Simulation summary

EuAg3MgIr3(SO4)8 (space group C2/m) was studied in r²SCAN, where its density ρ equals 5.07 g/cm^3, its ΔE vs. competing phases equals 25 meV/atom and its atomisation energy per atom equals 4.46 eV per atom.
Within r²SCAN, Ca3Sc8ThO16 (space group P21) is found to have a density ρ of 4.80 g/cm^3, a ΔE vs. competing phases of 64 meV/atom, an atomisation energy per atom of 6.82 eV per atom and an electronic DOS g(E_F) of 0.19 per eV per atom.
Within r²SCAN, PaCo4Sn (space group R3m) is found to have a density ρ of 10.86 g/cm^3, an atomisation energy per atom of 4.82 eV per atom and an electronic DOS g(E_F) of 0.735 per eV per atom.
Within r2SCAN+rVV10, chalcopyrite CuBSe2 is found to have a density ρ of 5.77 g/cm^3, a ΔE vs. competing phases of 33 meV/atom and an atomisation energy per atom of 4.15 eV per atom.
Na3Ba13Ir4 (space group Im-3m) was studied in r2SCAN+rVV10, where its density ρ equals 4.71 g/cm^3 and its atomisation energy per atom equals 3.24 eV per atom.
Li2TiBr2Cl4 (space group P42/mnm) was studied in r²SCAN, where its density ρ equals 2.89 g/cm^3, its ΔE vs. competing phases equals 49 meV/atom and its atomisation energy per atom equals 3.51 eV per atom.
AuV13Mo14O77 (space group R3) was studied in r2SCAN+rVV10, where its density ρ equals 3.95 g/cm^3, its ΔE vs. competing phases equals 115 meV/atom and its atomisation energy per atom equals 5.63 eV per atom.
Within r²SCAN, KLaFe4Co2 (space group Amm2) is found to have a density ρ of 5.76 g/cm^3, a ΔE vs. competing phases of 588 meV/atom, an atomisation energy per atom of 3.65 eV per atom and an electronic DOS g(E_F) of 0.65 per eV per atom.
Ca2Mg(CN2)3 (space group R-3c) was studied in r2SCAN+rVV10, where its density ρ equals 2.39 g/cm^3, its ΔE vs. competing phases equals 14 meV/atom and its atomisation energy per atom equals 5.80 eV per atom.
Within r2SCAN+rVV10, CsC8Te (space group P21/c) is found to have a density ρ of 3.03 g/cm^3, a ΔE vs. competing phases of 57 meV/atom, an atomisation energy per atom of 6.66 eV per atom and an electronic DOS g(E_F) of 0.15 per eV per atom.
Within r2SCAN+rVV10, SbAsPCl13 (space group Cmc21) is found to have a density ρ of 2.55 g/cm^3, a ΔE vs. competing phases of 3 meV/atom and an atomisation energy per atom of 2.58 eV per atom.
Within r²SCAN, Cu3Mg8SbO12 (space group P-31m) is found to have a density ρ of 4.06 g/cm^3 and an atomisation energy per atom of 4.87 eV per atom.
Within r²SCAN, Ba3HfO5 (space group I-42m) is found to have a density ρ of 6.66 g/cm^3 and an atomisation energy per atom of 6.15 eV per atom.
Within r2SCAN+rVV10, LuVO4 (space group C2/m) is found to have a density ρ of 7.29 g/cm^3 and an atomisation energy per atom of 6.69 eV per atom. Experiment gives LuVO4 (zircon type, I41/amd) a density of 6.23 g/cm³.
Within r2SCAN+U, Ti9O17 (space group P-1) is found to have a density ρ of 4.23 g/cm^3 and a ΔE vs. competing phases of 5 meV/atom.
Lu8Si8O27 (space group P1) was studied in r²SCAN, where its density ρ equals 6.21 g/cm^3, its ΔE vs. competing phases equals 39 meV/atom and its atomisation energy per atom equals 6.84 eV per atom.
Within r2SCAN+rVV10, Sn2W8Se13S16 (space group P-1) is found to have a density ρ of 6.19 g/cm^3, a ΔE vs. competing phases of 42 meV/atom and an atomisation energy per atom of 4.65 eV per atom.
Within r²SCAN, Nb2ReNi9 (space group C2/m) is found to have a density ρ of 10.54 g/cm^3, a ΔE vs. competing phases of 42 meV/atom, an atomisation energy per atom of 5.35 eV per atom and an electronic DOS g(E_F) of 0.69 per eV per atom.
Within r²SCAN, PdIr2O6 (space group P42/mnm) is found to have a density ρ of 10.09 g/cm^3, a ΔE vs. competing phases of 9 meV/atom, an atomisation energy per atom of 4.72 eV per atom and an electronic DOS g(E_F) of 0.38 per eV per atom.
Within r²SCAN, Cs2TeBrClF4 (space group P21/c) is found to have a density ρ of 3.72 g/cm^3, a ΔE vs. competing phases of 26 meV/atom and an atomisation energy per atom of 3.33 eV per atom.
GdBeScO4 (space group Pnma) was studied in r²SCAN, where its density ρ equals 5.92 g/cm^3 and its atomisation energy per atom equals 6.76 eV per atom.
Cs3Ga2BTe2S4 (space group C2/c) was studied in r2SCAN+rVV10, where its density ρ equals 3.49 g/cm^3, its ΔE vs. competing phases equals 85 meV/atom and its atomisation energy per atom equals 3.67 eV per atom.
Within GGA-PBEsol, Sr2CoRuO6 (space group P4/mbm) is found to have a density ρ of 6.27 g/cm^3 and an electronic DOS g(E_F) of 0.33 per eV per atom.
Within r²SCAN, Rb2BaO2 (space group P-3m1) is found to have a density ρ of 4.39 g/cm^3, a ΔE vs. competing phases of 41 meV/atom and an atomisation energy per atom of 3.54 eV per atom.
Within HSE, SrLaPrCo2ThO8 (space group P4bm) is found to have a density ρ of 7.08 g/cm^3.
Within r2SCAN+U, inverse spinel NiMn2O4 (space group P4122) is found to have a density ρ of 5.21 g/cm^3 and a ΔE vs. competing phases of -10 meV/atom.
Within r2SCAN+rVV10, Be8Hf9Te8 (space group Pmm2) is found to have a density ρ of 8.86 g/cm^3, an atomisation energy per atom of 5.03 eV per atom and an electronic DOS g(E_F) of 0.242 per eV per atom.
ScNb2AlB4 (space group P63/mmc) was studied in r²SCAN, where its density ρ equals 5.39 g/cm^3, its ΔE vs. competing phases equals 49 meV/atom, its atomisation energy per atom equals 6.46 eV per atom and its electronic DOS g(E_F) equals 0.14 per eV per atom.
Within r²SCAN, Tc2AlSi (space group Fm-3m) is found to have a density ρ of 7.88 g/cm^3, a ΔE vs. competing phases of 196 meV/atom, an atomisation energy per atom of 5.56 eV per atom and an electronic DOS g(E_F) of 0.79 per eV per atom.
hexagonal Bi2Ge2Te5 (space group P-3m1) was studied in r2SCAN+rVV10, where its density ρ equals 7.14 g/cm^3, its ΔE vs. competing phases equals 35 meV/atom and its atomisation energy per atom equals 3.01 eV per atom. As measured, it has a density of 7.17 g/cm³ (trigonal, 293 K, calculated from lattice parameters).
Cu4Al3Te7 (space group Imm2) was studied in r²SCAN, where its density ρ equals 5.39 g/cm^3, its ΔE vs. competing phases equals 5 meV/atom, its atomisation energy per atom equals 3.39 eV per atom and its electronic DOS g(E_F) equals 0.29 per eV per atom.
AuInS2 (space group R-3m) was studied in r²SCAN, where its density ρ equals 6.55 g/cm^3, its ΔE vs. competing phases equals -13 meV/atom and its atomisation energy per atom equals 3.47 eV per atom.